Relaxed structures from a DFT study of Y on Al's site next to Y on Al's site in AlN (P63mc)

They can include metastable forms, forms that only their symmetry keeps from distorting, and reference structures, such as a clean host or a free molecule. Many lattices were held, and may come from another functional. Learned potentials proposed many of the starting structures, and made any amorphous part.

A supercell with the defect (78 Al, 80 N and 2 Y atoms, charge -1, net moment 1 μB), relaxed in HSE06:
160
Lattice="-12.4285 0 0 6.2142 -5.3817 9.9579 -1.5536 13.4542 0" pbc="T T T"
Al -9.322 1.84 0.004
Al -10.885 4.499 0.001
Al -7.756 4.495 0.003
Al -4.636 4.503 0.005
Al -1.58 4.506 0.002
Al -12.447 7.148 0.004
Al -9.308 7.143 0.008
Al -6.197 7.149 0.007
Al -3.119 7.163 0.005
N -4.664 -0.9 1.895
N -1.551 -0.898 1.896
N -9.322 1.827 1.945
N -6.22 1.792 1.892
N -3.107 1.784 1.893
N 0.005 1.799 1.897
N -10.884 4.494 1.904
N -7.761 4.494 1.908
N -4.653 4.486 1.911
N -1.558 4.487 1.904
N -9.318 7.172 1.909
N -6.206 7.168 1.91
N -3.11 7.17 1.91
N -0.007 7.174 1.905
N -10.874 9.876 1.895
N -7.763 9.866 1.901
N -4.661 9.868 1.904
N -1.558 9.87 1.902
N -10.897 -0.893 2.196
N -7.745 -0.895 2.196
Al -4.668 0.893 2.485
Al -1.546 0.895 2.486
Al -9.324 3.614 2.499
Al -6.215 3.587 2.48
Al -3.103 3.576 2.479
Al 0 3.593 2.49
Al -10.879 6.282 2.485
Al -7.762 6.282 2.496
Al -4.657 6.278 2.507
Al -1.558 6.278 2.496
Al -9.323 8.975 2.481
Al -6.213 8.964 2.485
Al -3.107 8.965 2.486
Al 0.001 8.976 2.48
Al -4.66 11.668 2.482
Al -10.864 0.933 2.573
Al -7.78 0.931 2.572
Al -7.735 11.646 2.565
Al -1.586 11.649 2.565
Al -10.875 11.657 2.607
N -6.178 -1.802 4.443
N -3.107 -1.775 4.372
N -0.036 -1.801 4.443
N -4.663 0.897 4.39
N -1.549 0.897 4.391
N -9.327 3.61 4.399
N -6.217 3.581 4.369
N -3.1 3.572 4.366
N 0.001 3.59 4.387
N -7.763 6.282 4.396
N -4.659 6.28 4.415
N -1.557 6.277 4.395
N 1.551 6.278 4.378
N -9.327 8.971 4.376
N -6.217 8.968 4.384
N -3.103 8.967 4.384
N 0.005 8.971 4.376
N -9.322 -1.821 4.487
N -7.77 0.936 4.456
N 1.554 0.936 4.457
Al -4.657 4.458 4.94
Al -4.66 9.885 4.939
Al -7.758 -0.891 4.967
Al -4.646 -0.893 5.005
Al -1.567 -0.893 5.006
Al 1.543 -0.891 4.968
Al -9.323 1.825 5.019
Al -6.206 1.802 5.002
Al -3.106 1.787 4.978
Al -0.009 1.805 5.004
Al -7.763 4.479 4.967
Al -1.557 4.473 4.963
Al 1.549 4.492 4.984
Al -9.328 7.179 4.961
Al -6.22 7.184 4.994
Al -3.099 7.183 4.993
Al 0.005 7.18 4.961
Al 1.553 9.848 5.012
Al -7.778 9.864 4.975
Al -1.543 9.865 4.975
N -6.253 -3.568 6.846
N 0.039 -3.568 6.846
N -3.107 -3.547 6.805
N -4.658 4.422 6.806
N -1.556 4.453 6.848
N -9.339 7.183 6.845
N 0.017 7.182 6.845
N 3.107 -3.601 6.904
N -7.771 -0.885 6.879
N -4.655 -0.893 6.898
N -1.557 -0.893 6.898
N 1.555 -0.886 6.878
N -6.208 1.786 6.893
N -3.104 1.777 6.876
N -0.006 1.793 6.894
N 3.104 1.805 6.905
N -7.763 4.457 6.852
N 1.55 4.485 6.884
N -6.232 7.197 6.907
N -3.087 7.196 6.907
Al -7.814 6.247 7.43
Al -4.659 6.214 7.377
Al -1.505 6.243 7.429
Al -6.222 9.055 7.403
Al -3.099 9.054 7.402
Al -6.225 -1.779 7.464
Al -3.106 -1.788 7.502
Al 0.011 -1.781 7.466
Al 3.106 -1.79 7.452
Al -7.772 0.899 7.47
Al -4.658 0.897 7.483
Al -1.553 0.895 7.484
Al 1.554 0.897 7.471
Al -6.212 3.579 7.47
Al -3.107 3.572 7.463
Al 0 3.582 7.48
Al 3.106 3.591 7.483
Al 1.553 6.28 7.466
Al -0.003 8.962 7.467
Al 3.11 8.963 7.468
N -4.708 -4.147 9.228
N -1.508 -4.149 9.226
N -4.659 5.991 9.171
N -1.328 6.125 9.267
N 4.437 6.133 9.267
N 1.549 -4.494 9.373
N 4.666 -4.491 9.374
N 3.107 -1.801 9.368
N -6.255 -1.716 9.366
N -3.107 -1.719 9.393
N 0.042 -1.722 9.37
N -4.665 0.907 9.381
N -1.538 0.895 9.379
N 1.564 0.889 9.373
N 4.639 0.898 9.373
N -6.249 3.532 9.372
N -3.074 3.525 9.367
N 0.032 3.532 9.375
N 3.078 3.544 9.377
N 1.554 6.267 9.361
Al 3.107 -3.597 9.949
Al -6.253 -3.489 9.941
Al 0.038 -3.495 9.939
Al -4.659 4.373 9.941
Al -1.511 4.428 9.944
Al 4.619 4.437 9.946
Al 0.04 7.148 9.947
Al 3.067 7.151 9.948
Y -6.223 7.258 9.94
Y -3.095 7.256 9.94
Al 1.552 4.476 9.951
